DFT (r2SCAN) gives Ca2Pd3InGa4 (space group P-4m2) a DOS at the Fermi level of 0.46 per eV per atom.